First-principles data

crystal & symmetry & theory & atomic volume [A^3/atom] \\
\hline
Sc$_{3}$RhIn$_{3}$Si$_{2}$ & #189 & r2SCAN+D3(BJ)-ATM+SOC & 19 \\